Computed values

orthorhombic Ni3Pt5 [Cmmm, no. 65] by optB88-vdW -> net magnetic moment μ 0.39 Bohr magnetons per atom
trigonal O6SrTeZr [P312, no. 149], at 3 GPa by DFT-r2SCAN -> hole conductivity effective mass (directional harmonic mean) 5.555 m_0, median ħω of optical transitions 9.835 eV
cubic PuSn3 [Pm-3m, no. 221] by DFT-PBEsol (remark: not the ground state) -> net magnetic moment μ 1.37 Bohr magnetons per atom
Ag3VS3Te [R3m] by PET-MAD-S 1.6 (machine-learned potential) -> ΔH_f -0.43 eV/atom